First-principles data

Formula	Symmetry	System	Method	Remark	Result
gallium-doped 4H-SiC (P6_3mc) containing 1.3×10²¹ cm⁻³ of substitutional Ga_Si (2.78% of that sublattice)	-	charge-neutral periodic doping, hexagonal site bonded to 4 carbon atoms, cell fixed to the undoped r2SCAN lattice, dopant site symmetry 3m, no spin-orbit interaction	LAK on r2SCAN geometries	not checked against measurements; another form is close in energy, and other methods may prefer it	shift of the valence band maximum on doping, referenced to the host atomic cores 0.171 eV; VBM spectral weight 78 %; percentage contribution of gallium to the valence band maximum (VBM) 6.0 %; doping-induced conduction band edge shift (aligned at the host cores) 0.092 eV; unfolded weight at the conduction band edge E$_{c}$ 98 %; Ga-projected weight of the conduction-band edge 0.9 %
aqueous oxidation of the Si-Si bond of SiF-Si across the dimer of a nine-atom cage cut from Si(100) and capped with H (a cluster model of silicon) by H2O2	-	3 more waters included explicitly, 1 mol dm⁻³ etchant, oxidation proceeds stepwise	PBE0-D3(BJ)/SMD//B3LYP-D4	this method missed its lab check; the change with temperature is unreliable	common logarithm of the transition-state theory (TST) rate per bond per second in 1 molar etchant at 80 °C 0.6
samarium-doped Hf$_{0.5}$Zr$_{0.5}$O$_{2}$ in the polar Pca2_1 phase, Sm on 12.5% of cation sites with compensating V_O on 3.12% of O sites	-	mechanically free, single Hf$_{14}$Zr$_{14}$Sm$_{4}$O$_{62}$ SQS, monodomain, long axis as 1, polarization as 3, sign of P taken from the fluorite reference	DFT-PBEsol	not checked against measurements; the polar phase is strongly distorted; functionals disagree widely	piezoelectric modulus d$_{33}$ 1.1 pm/V; d$_{33,f}$ with in-plane substrate clamping, along c 0.82 pm/V
HfC	Fm-3m	coherent twin boundary through the cations on (111)	DFT-r2SCAN	rough	normal displacement across the fault (positive for expansion) 0.01 Å
W(110) (clean surface)	-	N atom (bonded to 4 W of the surface) of reacted NO (split into N (on W) and O (on W)), θ = 0.88 nm⁻²	RPBE ΔSCF on r2SCAN+rVV10 geometries	its lab check passed, but had no case like this; other products may be lower	Fermi-referenced N 1s XPS binding energy calibrated to a single measured peak 396.74 eV
hexamethyldisiloxane adsorbed on bare Cu(111)	-	coverage 0.67 × 10¹⁴ cm⁻², molecular state	r2SCAN+rVV10	this method missed its lab check	energy of adsorption, negative when adsorption is favorable -0.75 eV
atomic Cl adsorbed on Ir(111) precovered with 5.8 CO per nm²	-	1.03 nm² cell	optB88-vdW//rev-vdW-DF2	the same calculation in rev-vdW-DF2 missed its lab check on clean surfaces	E$_{ad}$ (negative = bound) -3.01 eV; change in adsorption energy relative to the clean surface (positive = weaker binding) 0.11 eV
monoclinic ZrO$_{2}$	-	C substituting for O, charge +2, spin 1, on the O site with 3 Zr at a mean 2.09 Å, about C1 symmetry, nucleus: O with 3 Zr at 2.04 to 2.14 Å, 2.71 Å from the atom with the most spin	DD-PBE0 on HSE06 geometries	this charge is never the stable one; the ground state is unsure	¹⁷O isotropic hyperfine coupling constant -8.64 MHz; axial component of the ¹⁷O hyperfine tensor, (A∥ − A$_{iso}$)/2 -4.00 MHz; ¹⁷O quadrupolar coupling constant C$_{Q}$ -0.64 MHz; ∫(ρ↑ − ρ↓) dV over the atom's Voronoi cell 0.052 electrons
4H-SiC	P63mc	B on C's site next to interstitial O, 4H polytype, charge +1, on the C site with 4 Si at 1.89 Å	DFT-r2SCAN	-	4-atom average of the C net atomic charge (Bader) at 3.3 Å from the defect center -2.72 e; Q_Si (Bader, single atom at r = 3.5 Å from the defect centre) 2.74 e; Q_Si (Bader, single atom at r = 4.7 Å from the defect centre) 2.70 e; Q_C (Bader, single atom at r = 4.9 Å from the defect centre) -2.73 e
elementary step Al(CH$_{3}$)$_{3}$* → Al(CH$_{3}$)$_{2}$* + CH$_{3}$* on Ru(0001) at an Al precoverage of 13.8 nm⁻²	-	simulation cell of 1.02 nm² in the surface plane	harmonic transition-state theory on optB88-vdW//rev-vdW-DF2	the same calculation in rev-vdW-DF2 missed its lab check on clean surfaces' barriers; the surface itself rearranges; may be too fast, as any rise to the separated fragments isn't counted	log₁₀ of the surface reaction probability per collision from the gas phase at 300 °C -0.5
dimerized Si(100)-(2×1) with one terminal Si-Cl bond per dimer atom	-	etch step (*O)(*Si)(*SiCl)SiCl + Cl2(g) → (*O)(*Si)SiCl2 + *SiCl2 (Cl2 breaking the Si-Si dimer bond; O inserted in one of its back bonds), periodic slab with a lateral area of 1.18 nm²	r2SCAN+rVV10	so low a frequency is only rough	ν$_{imag}$(TS) (lower bound) 90 1/cm
the gas-phase dissociative ionization e⁻ + SnH3(CF3) → SnH2(CF3) + H⁺ + 2 e⁻	-	-	r2SCAN-D4//ωB97X-D3(BJ)	not checked against measurements	0 K thermochemical limit for the reaction 16.71 eV
dissociation of FeBr(CO) into Fe(CO) and Br in the gas phase	-	-	PBE0-D3(BJ)//ωB97X-D3(BJ)	not checked against measurements; a ground state's spin is unsure	dissociation energy at 0 K 4.29 eV
gaseous isopropanol (iPrOH)	-	C atom (bonded to 3 H and C; one of 2 alike), single molecule in vacuum	RPBE ΔSCF on r2SCAN+rVV10 geometries	-	C 1s core-electron binding energy (CEBE) relative to vacuum after calibration to a single measured line 290.53 eV; XPS chemical shift of C 1s vs. C bonded to 4 H in CH$_{4}$(g) -0.31 eV
amorphous indium-zinc oxide (1:1 In:Zn)	-	Zn atom (neighbours O at 1.90, 1.93, 1.94 and 2.05 Å; nearest metal Zn at 2.81 Å; 3.14 Å from the defect) at interstitial H (charge +1; as a hydroxyl; nearest metals Zn at 2.3 Å, Zn at 2.5 Å, In at 2.7 Å, Zn at 2.7 Å and In at 2.9 Å)	HSE06 on r2SCAN geometries	such values missed their lab check; a learned potential made the glass; includes a lasting rearrangement of the glass	C_Q (e²qQ/h) of ⁶⁷Zn 27.3 MHz; η$_{Q}$ 0.61
InGaZnO$_{4}$ (amorphous)	-	In atom (neighbours O at 2.11, 2.17, 2.20, 2.32 and 2.40 Å; H at 1.82 Å; nearest metal Ga at 3.04 Å; 1.82 Å from the defect) at an O vacancy holding one H (charge -1; as H on metal; the missing O was bonded to 2 In and 1 Ga; nearest metals In at 1.9 Å, In at 2.5 Å, Ga at 3.1 Å, Ga at 3.7 Å and Ga at 3.8 Å)	DFT-r2SCAN	not checked against measurements; a learned potential made the glass; it may ionize in a larger cell; metals trap two of the electrons, and in HSE06 such forms are almost never as stable as charge +1; without the cell's charged background, about 0.2 eV higher per unit of positive charge; with the core hole its sign may differ	In 1s binding energy shift without final-state effects, relative to the In average in the defect-free film -0.27 eV; initial-state In 1s core-level shift (CLS) from the same atom's binding energy in the pristine structure 0.23 eV